Computed values

| compound | case | theory | remark | vacancy-mediated migration barrier into an adjacent Ti vacancy [eV] |
|---|---|---|---|---|
| Ir on Ti's site in amorphous TiN | mean over sites | RPBE on r2SCAN geometries | not checked against measurements; a learned potential made the glass; some hops don't start from their lowest state; sites were chosen for an easy hop of the host's atom | 0.47 |
| Ru substituting for Ti in amorphous Ti35Al15N50 | mean over sites | RPBE on r2SCAN geometries | not checked against measurements; a learned potential made the glass; some hops don't start from their lowest state; sites were chosen for an easy hop of the host's atom | 0.53 |
| Rh substituting for Ti in amorphous TiB2 | mean over sites | r²SCAN | not checked against measurements; a learned potential made the glass; sites were chosen for an easy hop of the host's atom | 1.30 |
| Ir on Ti's site in amorphous TiSi | mean over sites | PBEsol on r2SCAN geometries | not checked against measurements; a learned potential made the glass; sites were chosen for an easy hop of the host's atom | 0.79 |
| Au substituting for Ti in amorphous TiN | mean over sites | PBEsol on r2SCAN geometries | not checked against measurements; a learned potential made the glass; other atoms move most in some hops; some hops don't start from their lowest state; sites were chosen for an easy hop of the host's atom | 0.14 |
| Ir substituting for Ti in amorphous Ti38B25N37 | mean over sites | RPBE on r2SCAN geometries | not checked against measurements; a learned potential made the glass; sites were chosen for an easy hop of the host's atom | 1.80 |